| formula | system | method | remark | result |
|---|---|---|---|---|
| bare InP(110) | surface P atom (bonded to 2 In, and to O of the adsorbate; 1.3 Å above the adsorbate-free surface's top heavy atom) beside intact adsorbed O2, coverage 0.68 per nm² | PBEsol ΔSCF on r2SCAN+rVV10 geometries | its lab check passed, but had no case like this; a bond of the surface opens | P 2p3/2 BE (vs. E_vac of the adsorbate-free surface, one-point calibration to experiment) 134.49 eV; P 2p3/2 binding energy shift relative to the substrate peak 0.98 eV |
| bare Ge(100), with buckled dimers (p(2×2)) | P atom (in Cl2P; bonded to 2 Cl, and to Ge of the surface) of reacted PCl3 (split into Cl2P (on Ge) and Cl (on Ge)), coverage 0.78 per nm² | PBEsol ΔSCF on r2SCAN+rVV10 geometries | its lab check passed, but had no case like this; other products may be lower; less sure, as electrons probably drifted into a level that the hole pulls down | P 2p3/2 BE (vs. E_vac of the adsorbate-free surface, one-point calibration to experiment) 135.98 eV |
| Mo(110) with one threefold-site O atom per two top-layer Mo atoms (2×1 periodicity) | P atom (in C4H10O3P; bonded to 3 O and C) of reacted BuPO3H2 (split into C4H10O3P (on Mo) and H (on O)), θ = 0.55 nm⁻² | RPBE ΔSCF on r2SCAN+rVV10 geometries | its lab check passed, but had no case like this; other products may be lower | P 2p3/2 BE (vs. EF, one-point calibration to experiment) 133.40 eV |
| clean m-HfO2(001) | P atom (bonded to 3 H, and to Hf of the surface) of intact adsorbed PH3, θ = 0.95 nm⁻² | r2SCAN ΔSCF on r2SCAN+rVV10 geometries | its lab check passed, but had no case like this; the surface is metastable, as it has a lower form | P 2p3/2 BE (vs. E_vac of the adsorbate-free surface, one-point calibration to experiment) 137.01 eV |